DFT results

formula & space group & experimental value & method & remark & result \\
\hline
ReO3-type molybdenum trioxide & Pm-3m, No. 221 & MoO3 (Pnma): Debye temperature 340 K (calorimetric, specific heat) & DFT (PBEsol) & - & Poisson's ratio (Hill average) 0.278; longitudinal speed of sound in a polycrystal 9.332 km/s; transverse speed of sound in a polycrystal 5.178 km/s; elastic Debye temperature 719.5 K \\
Ti$_2$GeO$_6$ & C2, No. 5 & - & r2SCAN meta-GGA & doubtful: the cell and its end members may not have kept one structure & energy of mixing from TiO2 and GeO2 in the P3221 structure -1.246 meV/atom \\
In2CS & R3m & - & PET-OMAD-S (machine-learned potential) & - & elastic constant C44 20.23 GPa; Poisson's ratio (Hill average) 0.308; longitudinal speed of sound in a polycrystal 4.506 km/s; transverse speed of sound in a polycrystal 2.374 km/s; elastic Debye temperature 288.3 K \\
AuGaO$_3$ & Cc, No. 9 & - & HSE06@PBE & - & calculated band gap 2.7 eV \\